DFT results

[r2SCAN + harmonic transition-state theory] near-interfacial regular Si-O bond in model 2 of the amorphous HfO2/SiO2 stack, both layers being amorphous, 0.7 Å into the amorphous SiO2 from interface 1, total charge 0, reaction: Si-O + H2 → Si-H + H-O (remark: one path at one site in one model; an end point may not be fully relaxed; may include a change elsewhere in the stack; only H's modes are counted; no tunnelling; not checked against measurements): KIE (kH/kD) of the forward reaction at 125 °C = 1.0, KIE (kH/kD) of the forward reaction at 400 °C = 1.3, hydrogen-to-deuterium isotope effect on the backward reaction rate at 125 °C = 2.8, hydrogen-to-deuterium isotope effect on the backward reaction rate at 400 °C = 2.0